Computed values

r2SCAN meta-GGA run on SrCu3Si [Imma] finished: average net Bader charge per Sr atom = 1.38 e, average net Bader charge per Cu atom = -0.35 e, average net Bader charge per Si atom = -0.34 e
r2SCAN+rVV10 run on Mg(H2PO4)2·4H2O [No. 2] finished: average net Bader charge per Mg atom = 1.79 e, average net Bader charge per H atom = 0.65 e, average net Bader charge per P atom = 3.88 e, average net Bader charge per O atom = -1.44 e
r2SCAN meta-GGA run on SnCo4U [No. 216] finished: average net Bader charge per U atom = 1.15 e, average net Bader charge per Co atom = -0.28 e, average net Bader charge per Sn atom = -0.01 e
r2SCAN meta-GGA run on Ga3AuPd4Ca2 [No. 115] finished: average net Bader charge per Ca atom = 1.44 e, average net Bader charge per Pd atom = -0.76 e, average net Bader charge per Au atom = -0.66 e, average net Bader charge per Ga atom = 0.27 e
r2SCAN+rVV10 run on Ag3Sc3ZrTe8 [R-3m] finished: average net Bader charge per Ag atom = 0.32 e, average net Bader charge per Sc atom = 1.68 e, average net Bader charge per Zr atom = 1.85 e, average net Bader charge per Te atom = -0.98 e
r2SCAN meta-GGA run on SnTiHf [No. 129] finished: average net Bader charge per Hf atom = 1.21 e, average net Bader charge per Ti atom = 0.78 e, average net Bader charge per Sn atom = -1.99 e
r2SCAN meta-GGA run on In11Ni6La5 [No. 65] finished: average net Bader charge per La atom = 1.38 e, average net Bader charge per Ni atom = -0.68 e, average net Bader charge per In atom = -0.26 e
r2SCAN meta-GGA run on NpCe3Sr4N8 [No. 166] finished: average net Bader charge per Sr atom = 1.43 e, average net Bader charge per Ce atom = 1.98 e, average net Bader charge per Np atom = 2.11 e, average net Bader charge per N atom = -1.72 e
r2SCAN meta-GGA run on Au6Cu2Ge [No. 12] finished: average net Bader charge per Cu atom = 0.40 e, average net Bader charge per Au atom = -0.21 e, average net Bader charge per Ge atom = 0.47 e
r2SCAN meta-GGA run on Ag6V2O13As2 [No. 15] finished: average net Bader charge per Ag atom = 0.72 e, average net Bader charge per V atom = 2.27 e, average net Bader charge per As atom = 2.79 e, average net Bader charge per O atom = -1.11 e
r2SCAN meta-GGA run on Ni5Sb2 [No. 12] finished: average net Bader charge per Ni atom = -0.10 e, average net Bader charge per Sb atom = 0.24 e
r2SCAN+rVV10 run on Tl2TeBr2Cl4 [No. 87] finished: average net Bader charge per Tl atom = 0.77 e, average net Bader charge per Te atom = 1.70 e, average net Bader charge per Br atom = -0.47 e, average net Bader charge per Cl atom = -0.57 e
r2SCAN meta-GGA run on EuVO4 [I41/a] finished: average net Bader charge per Eu atom = 2.20 e, average net Bader charge per V atom = 2.30 e, average net Bader charge per O atom = -1.12 e
r2SCAN meta-GGA run on Ru2Ti3 [No. 123] finished: average net Bader charge per Ti atom = 1.02 e, average net Bader charge per Ru atom = -1.54 e
r2SCAN meta-GGA run on SnMgBa2 [No. 225] finished: average net Bader charge per Ba atom = 1.08 e, average net Bader charge per Mg atom = -0.32 e, average net Bader charge per Sn atom = -1.85 e
r2SCAN+rVV10 run on GaIn4AgSe8 [No. 111] finished: average net Bader charge per Ag atom = 0.28 e, average net Bader charge per In atom = 1.12 e, average net Bader charge per Ga atom = 1.07 e, average net Bader charge per Se atom = -0.73 e